Simulation summary

- Ge<sub>2</sub>SeTe (space group Cm, #8), ε_[010] = +0.75%, uniaxial: r²SCAN volume per atom 26.1 Å³ per atom